## TaTiO4 in Cmmm
GGA-PBE results
average volume per atom: 11.4 Å3/atom

## PdK2Br3F3 in R3m
r²SCAN+rVV10 results
average volume per atom: 24.2 Å3/atom

## rubidium ferrate in Pnma
r²SCAN results
average volume per atom: 18.2 Å3/atom

## CsRaBi in P4/nmm
r²SCAN+rVV10 results
average volume per atom: 56.4 Å3/atom

## thallium(III) oxyfluoride in P4/nmm
GGA-PBE results
average volume per atom: 14.9 Å3/atom

## cesium tetrachloroaurate(III) in I4/mcm
GGA-PBE results
average volume per atom: 38.1 Å3/atom

## Mo2Cs3F9 in R3m
r²SCAN+U results
average volume per atom: 20.0 Å3/atom

## KTcO5P in C2/c
r²SCAN results
average volume per atom: 12.6 Å3/atom

## Ti3ZrN5 in Cm
r²SCAN results
average volume per atom: 11.6 Å3/atom

## Bi2HgNa4 in R-3m
GGA-PBE results
average volume per atom: 36.9 Å3/atom

## FeCuF6 in R-3
r²SCANh results
average volume per atom: 12.0 Å3/atom

## lithium octasulfide in C2
r²SCAN results
average volume per atom: 25.8 Å3/atom